Simulation summary

When intermetallic WMo₂ in I4/mmm, No. 139 is calculated with PBEsol, the lattice constant a is 3.136 Å, the lattice constant c is 9.420 Å, the density is 13.47 g/cm³, the mean distance to the nearest neighbour is 2.717 Å and the shortest distance between two atoms is 2.717 Å. We ran r²SCAN on a (001)-oriented B1 ZrN surface (4.6-Å-thick slab) and found that its surface energy is 1.58 J/m². When Bi₂Br₃I₃ in Cm, No. 8 is calculated with PBE, the computed smallest direct gap is 2.349 eV. We ran PBE on a freestanding sheet of VHfS₄ (vanadium hafnium sulfide) in P2/m, No. 10 (number of layers: 1) and found that its work function is 5.94 eV. We ran PBEsol on Zn substituting for In in Pt5InP in P4/mmm (1 in 4) and found that its substitution energy is 0.14 eV. We ran PBEsol on the (110) surface of B2 PdAl in Pm-3m (6.5 Å film) and found that its mean distance to the nearest neighbour is 2.589 Å, its distance between the film's outermost nuclei is 4.404 Å and its shortest distance between two atoms is 2.538 Å. We ran PBEsol on CsHg2 in Fd-3m (remark: doubtful) and found that its density of states within about 0.4 eV of the Fermi level is 0.565 states/eV per atom. We ran PBE on a (110)-oriented D03 CoFe₃ surface (8.0-Å-thick slab) and found that its work function is 4.80 eV. When a (11-20)-oriented intermetallic NiCdZnSn surface in P3m1, No. 156 (4.2-Å-thick slab) is calculated with PBE (remark: doubtful), the density of states within about 0.2 eV of the Fermi level is 0.433 states/eV per atom. When AlLiPI in R3m, No. 160 is calculated with MACE-MPA-0 (machine-learned potential), the volume is 26.5 Å³ per atom. When Hf₄TeS₃O₂₀ in Pm, No. 6 is calculated with PBE (remark: doubtful), the hole mass (harmonic mean over directions) is 1.755 m_e. We ran MACE-MPA-0 (machine-learned potential) on the Si_Pb defect in β-PbF₂ (1-in-8 replacement) and found that its substitution energy is 1.02 eV. When Ge substituting for P (next to 3 Al and 1 Ga) in GaAl2PAs2 in Pm (1 in 4) is calculated with PBE+D3(BJ), the computed widest gap near the Fermi level is 0.900 eV and the computed gap between filled and empty levels is 0.000 eV. When the Hᵢ⁰ defect in MgGaAlO₄ (magnesium gallium aluminum oxide) in Imma, No. 74 (relative to the pure elements, supercell of 28 atoms) is calculated with PBEsol, the defect formation energy is 3.20 eV. When TaNb in Pm-3m is calculated with PBE, the volume is 18.2 Å³ per atom. When a (11-20)-oriented Pb₅S₄Se surface in R-3m, No. 166 (8.4-Å-thick slab) is calculated with r²SCAN, the electron affinity is 3.27 eV.